First-principles data

compound  case  theory  remark  change in the cell's dipole moment on adsorption (positive if its positive end points outward) [e Å]  zero-point correction to the adsorption energy [eV]  harmonic entropy of adsorption (250 °C, 1 bar) [J/(mol K)]
methylated amorphous SiO2 with 2.8 Si-CH3/nm² and 1.4 OH/nm² (model of SiOCH)  tetrakis(dimethylamido)titanium adsorbed, 1.45 nm² cell  r2SCAN+rVV10  one patch of a glass that a learned potential made; the slab may have a lower form  0.42  0.05  -218